{"formula": "CdInSbS", "sg": "R3m, no. 160", "xc": "HSE06 + SOC", "undoped conductivity over relaxation time (a, 300 K) [×10¹⁸ per Ω m s]": 0.35, "undoped conductivity over relaxation time (a, 600 K) [×10¹⁸ per Ω m s]": 1.3, "undoped conductivity over relaxation time (a, 900 K) [×10¹⁸ per Ω m s]": 2.5, "undoped conductivity over relaxation time (c, 300 K) [×10¹⁸ per Ω m s]": 0.14, "undoped conductivity over relaxation time (c, 600 K) [×10¹⁸ per Ω m s]": 0.64, "undoped conductivity over relaxation time (c, 900 K) [×10¹⁸ per Ω m s]": 1.5}
{"formula": "HgCdTe₂", "sg": "I-42d, no. 122", "xc": "HSE06 + SOC", "undoped conductivity over relaxation time (a, 300 K) [×10¹⁸ per Ω m s]": 0.00010, "undoped conductivity over relaxation time (a, 600 K) [×10¹⁸ per Ω m s]": 0.028, "undoped conductivity over relaxation time (a, 900 K) [×10¹⁸ per Ω m s]": 0.22, "undoped conductivity over relaxation time (c, 300 K) [×10¹⁸ per Ω m s]": 0.00010, "undoped conductivity over relaxation time (c, 600 K) [×10¹⁸ per Ω m s]": 0.028, "undoped conductivity over relaxation time (c, 900 K) [×10¹⁸ per Ω m s]": 0.22}
{"formula": "stannite Cu₂CdSnS₄", "xc": "r2SCAN + SOC", "remark": "The undoped crystal's own electrons and holes change the coefficient by 10 μV/K or more up to 10¹⁸ per cm³ at 300 K, up to 10¹⁹ at 600 K and up to 10²⁰ at 900 K, and the second set's often at heavier doping and lower temperature too. Those values, of which some even have their sign reversed, hang on the gap, and on giving electrons and holes the same relaxation time. r2SCAN usually makes a gap too narrow. HSE06 gives these bands a gap of 1.07 eV", "undoped conductivity over relaxation time (300 K) [×10¹⁸ per Ω m s]": 0.0087, "undoped conductivity over relaxation time (600 K) [×10¹⁸ per Ω m s]": 0.32, "undoped conductivity over relaxation time (900 K) [×10¹⁸ per Ω m s]": 1.3}
{"formula": "CdSnSbP", "sg": "I2₁2₁2₁, no. 24", "xc": "r2SCAN + SOC", "remark": "The undoped crystal's own electrons and holes change the coefficient by 10 μV/K or more up to 10¹⁸ per cm³ at 300 K, up to 10¹⁹ at 600 K and up to 10²⁰ at 900 K, and the second set's often at heavier doping and lower temperature too. Those values, of which some even have their sign reversed, hang on the gap, and on giving electrons and holes the same relaxation time. r2SCAN usually makes a gap too narrow. HSE06 gives these bands a gap of 0.28 eV", "undoped conductivity over relaxation time (a, 300 K) [×10¹⁸ per Ω m s]": 0.32, "undoped conductivity over relaxation time (a, 600 K) [×10¹⁸ per Ω m s]": 0.95, "undoped conductivity over relaxation time (a, 900 K) [×10¹⁸ per Ω m s]": 1.9, "undoped conductivity over relaxation time (b, 300 K) [×10¹⁸ per Ω m s]": 0.25, "undoped conductivity over relaxation time (b, 600 K) [×10¹⁸ per Ω m s]": 0.78, "undoped conductivity over relaxation time (b, 900 K) [×10¹⁸ per Ω m s]": 1.7}
{"formula": "Ti₂Pt₂GaSb", "sg": "I-42d, no. 122", "xc": "r2SCAN + SOC", "remark": "The undoped crystal's own electrons and holes change the coefficient by 10 μV/K or more up to 10¹⁸ per cm³ at 600 K and up to 10¹⁹ at 900 K, and the second set's often at heavier doping and lower temperature too. Those values hang on the gap, and on giving electrons and holes the same relaxation time. HSE06 gives these bands a gap of 1.34 eV", "undoped conductivity over relaxation time (600 K) [×10¹⁸ per Ω m s]": 0.0034, "undoped conductivity over relaxation time (900 K) [×10¹⁸ per Ω m s]": 0.082}
{"formula": "TiP-type HfAs", "sg": "P63/mmc", "xc": "r2SCAN + SOC", "remark": "The undoped crystal's own electrons and holes change the coefficient by 10 μV/K or more up to 10²¹ per cm³ at 300 K, up to 10²¹ at 600 K and up to 10²¹ at 900 K, and the second set's often at heavier doping and lower temperature too. Those values, of which some even have their sign reversed, hang on the overlap, and on giving electrons and holes the same relaxation time. r2SCAN can close a real gap. HSE06 gives these bands no gap", "undoped conductivity over relaxation time (a, 300 K) [×10¹⁸ per Ω m s]": 170, "undoped conductivity over relaxation time (a, 600 K) [×10¹⁸ per Ω m s]": 180, "undoped conductivity over relaxation time (a, 900 K) [×10¹⁸ per Ω m s]": 190, "undoped conductivity over relaxation time (c, 300 K) [×10¹⁸ per Ω m s]": 82, "undoped conductivity over relaxation time (c, 600 K) [×10¹⁸ per Ω m s]": 83, "undoped conductivity over relaxation time (c, 900 K) [×10¹⁸ per Ω m s]": 89}
{"formula": "CaIrIn₄", "sg": "Pmma, no. 51", "xc": "r2SCAN + SOC", "remark": "The undoped crystal's own electrons and holes change the coefficient by 10 μV/K or more up to 10²¹ per cm³ at 300 K, up to 10²¹ at 600 K and up to 10²¹ at 900 K, and the second set's often at heavier doping and lower temperature too. Those values, of which some even have their sign reversed, hang on the overlap, and on giving electrons and holes the same relaxation time. HSE06 gives these bands no gap", "undoped conductivity over relaxation time (300 K) [×10¹⁸ per Ω m s]": 220, "undoped conductivity over relaxation time (600 K) [×10¹⁸ per Ω m s]": 220, "undoped conductivity over relaxation time (900 K) [×10¹⁸ per Ω m s]": 220}
{"formula": "BaCa₂BiAs", "sg": "P4mm, no. 99", "xc": "r2SCAN + SOC", "undoped conductivity over relaxation time (a, 900 K) [×10¹⁸ per Ω m s]": 0.0020, "undoped conductivity over relaxation time (c, 900 K) [×10¹⁸ per Ω m s]": 0.0010}